Computed values

compound & system & functional & remark & result \\
\hline
TiN(111), with a full layer of O in the places of the next N, and H on one O in three & reaction O-H* + CoCp(CO)2 → O-Co(CO)2* + CpH (CoCp(CO)2 = dicarbonyl(cyclopentadienyl)cobalt), 0.93 nm² cell & rev-vdW-DF2//r2SCAN+rVV10 & r2SCAN+rVV10 missed its lab check on barriers; a structure isn't fully relaxed; an approximate top, which may be no true saddle; its electronic state is in doubt; the path was followed in a higher electronic state & Ea from the adsorbed state 1.19 eV; transition-state level, with the zero of energy at the separated reactants 0.35 eV \\
W(110) + (2×1)-O(3-fold hollow) at θ = 1/2 & HfCl4 adsorbed on a full inhibitor layer of (dimethylamino)trimethylsilane (bound by SiMe3(NMe2) → SiC3H9* + C2H6N*; 1.2 per nm²), 1.70 nm² cell, gas at 10 Pa & transition-state theory on optB88-vdW//r2SCAN+rVV10 & not checked against measurements; with estimated vibrations & log10 of the equilibrium fractional coverage of the molecular (non-dissociated) precursor state at 250 °C, ignoring its reactions 0.0 \\
aminated m-HfO2(001) with 3.8 bridging NH2/nm² and 3.8 bridging OH/nm² & reaction N-H* + Hf(NMe2)4 → N-Hf(NMe2)3* + HNMe2 (Hf(NMe2)4 = tetrakis(dimethylamido)hafnium), 1.06 nm² cell & optB88-vdW//r2SCAN+rVV10 & r2SCAN+rVV10 missed its lab check on barriers; the slab has a lower form & transition-state level, with the zero of energy at the separated reactants -0.74 eV \\
Ru(0001) (clean surface) & reaction [C4H10O3Si]H* + HfCp(NMe2)3 → [C4H10O3Si]Hf(C5H5)(NMe2)2* + HNMe2 (HfCp(NMe2)3 = (cyclopentadienyl)tris(dimethylamido)hafnium) at a full inhibitor layer of butyltrihydroxysilane (bound by Si(nBu)(OH)3 → SiC4H11O3* + ½ H2; 5.1 per nm²), less one molecule per cell,, 1.57 nm² cell, gas at 10 Pa & transition-state theory on rev-vdW-DF2//r2SCAN+rVV10 & not checked against measurements; a product has no bond to the surface, and might desorb; an unconfirmed saddle; the reference layer relaxed to a lower form; with estimated vibrations & log10 of the reverse rate constant in s⁻¹ at 250 °C 7.9 \\
methylated amorphous SiO2 (a model of SiOCH), with 2.8 Si-CH3 and 1.4 OH per nm², carrying the product of Mo(CO)6 → Mo(CO)5* + CO & reaction Mo(CO)5* + H2 → Mo(CO)4(H2)* + CO, 1.45 nm² cell & HSE06-D3(BJ)//r2SCAN+rVV10 & not checked against measurements; one patch of a glass that a learned potential made; the slab may have a lower form & energy of the adsorbed products relative to the separated reactants 0.87 eV; reaction energy from the separated reactants to the separated products 1.12 eV; E_des of the gaseous product 0.24 eV \\
Cu(111) (clean surface) & reaction Co(CO)3(NO) → Co(CO)3* + NO* at a full inhibitor layer of aniline (bound by aniline → C6H6N* + ½ H2; 5.4 per nm²), less one molecule per cell,, 1.48 nm² cell, gas at 10 Pa & transition-state theory on rev-vdW-DF2//r2SCAN+rVV10 & not checked against measurements; from a constrained structure, not a true saddle; the top may be a constrained point on the way into the layer; with estimated vibrations & log10(k/s⁻¹) from the adsorbed state at 250 °C -4.0 \\